Calculated properties

DD-PBE0 on HSE06 geometries run on 4H-SiC [P63mc], Cl on C's site next to vanadium (V, which isn't a vacancy) on Si's site, 4H polytype, charge +1, spin 3/2, on the quasi-cubic site of C and the quasi-cubic site of Si, about Cs symmetry, nucleus: C with 4 Si at 1.86 to 1.89 Å, 6.65 Å from the atom with the most spin, mean of 2 alike finished: ¹³C isotropic hyperfine parameter a_iso = 12.2 MHz, anisotropic ¹³C HFC A_aniso (A∥ = A_iso + 2A_aniso) = 0.41 MHz, site spin magnetisation (Voronoi-cell integration) = 0.016 electrons
HSE06 hybrid DFT run on cubic diamond (C), complex formed by a C interstitial and As on a lattice site, charge +2, spin 1/2, about Cs symmetry, nucleus: C with 4 C at 1.35 to 1.55 Å, 2.3 Å from the atom with the most spin finished: ¹³C isotropic hyperfine parameter a_iso = 34.4 MHz, anisotropic ¹³C HFC A_aniso (A∥ = A_iso + 2A_aniso) = 3.59 MHz, site spin magnetisation (Voronoi-cell integration) = 0.023 electrons, net s-electron spin within the atom's projector augmented-wave sphere = 0.005 electrons, net p-electron spin within the atom's projector augmented-wave sphere = 0.015 electrons